Computed values

LDA gives wurtzite GaN with 16.7% Zn and 16.7% Hf on the cation sublattice ((0001) film at -2% biaxial strain, one quasi-random Ga32Zn8Hf8N48 cell, single domain) (remark: not checked against measurements) a piezoelectric constant e33 of 1.01 C/m², a piezoelectric constant e31 of -0.66 C/m², a piezoelectric constant e15 of -0.40 C/m² and a piezoelectric constant e31,f of a clamped film of -1.06 C/m².

HSE06 predicts that Ga incorporated on the Zn sublattice in cubic ZnSe (with the pure elements as reservoirs) (remark: not checked against measurements) has a formation energy with Fermi level in mid gap of 0.36 eV, a most stable charge with Fermi level in mid gap of 1 e and a formation energy with Fermi level at valence band top (charge +1) of -0.85 eV.